Simulation summary

CuCl(110), top Cu atom (originally bonded to 3 Cl) carrying 2 THF, 1.60 nm² cell by r²SCAN+rVV10 (remark: a state may be metastable; the whole slab distorted, so it may not be the real surface) → Cu Bader charge 0.72 e, total net charge on the ligands (Bader) 0.03 e, Δz of the Cu atom (positive outward) 1.30 Å, smallest bond length linking the copper atom to the surface 2.23 Å, number of remaining Cu–surface bonds 2
zircon-type hafnium silicate, copper-on-silicon substitution by r²SCAN → Q_Bader(Cu), q = +1 1.48 e, Q_Bader(Cu), q = -1 1.41 e, Q_Bader(Cu), q = -2 1.20 e, Q_Bader(Cu), q = -3 0.79 e